Calculated properties

K<sub>5</sub>NaO<sub>2</sub>Cl<sub>2</sub> [#38] by r2SCAN with spin–orbit coupling → valence spin splitting 0.00 meV, conduction spin splitting 0.00 meV